Calculations on BAs (boron arsenide) (F4̄3m, #216) (constant hydrostatic P = −2 GPa, (111)[112̄] shear, other σij relaxed, stress and strain referenced to the state under P alone) with DFT-r2SCAN yield a true shear stress at a shear strain of 21% of 17.1 GPa, a true shear stress at a shear strain of 24.5% of 18.2 GPa, a true shear stress at a shear strain of 28% of 19.2 GPa, a true shear stress at a shear strain of 31.5% of 19.8 GPa, a true shear stress at a shear strain of 35% of 20.4 GPa and a true shear stress at a shear strain of 38.5% of 20.6 GPa.
With PBEsol ΔSCF on r2SCAN+rVV10 geometries, we obtain for a surface Zn atom (bonded to 3 O, and to N of the adsorbate; 1.3 Å below the adsorbate-free surface's top heavy atom; one of 3 alike) beside the adsorbed product of the step OH* + N2H4 → NHNH2* + H2O on ZnO(0001) (wurtzite, hydroxylated, 5.6 bridging OH/nm²) (coverage 0.92 × 10¹⁴ cm⁻²) (remark: the slab has an unscreened polarization field; the slab's own field lowers the top's lines by roughly 0.2 eV against the substrate's; its calibration, in a metal, may not carry over; the product may have lower forms) a binding energy Eb of the zinc 2p3/2 level with respect to the vacuum level of the surface without adsorbates (calibrated to one measured line) of 1024.24 eV.
Calculations on an isolated Ga atom on a single MoTe₂ layer with rev-vdW-DF2 (remark: the same calculation in r2SCAN+rVV10 missed its lab check on metal adatoms) yield an energy change on adsorbing an isolated atom on the surface (negative if bound) of -1.258 eV.
Calculations on the point defect S_C in diamond (carbon) (net charge +2 e) with HSE06 (partly with r2SCAN force constants) + T-matrix (remark: not checked against measurements; from a small supercell, whose images affect the defect strongly) yield a lowest frequency of resonant phonon scattering, identified from phase shifts, sharp or broad of 15 THz.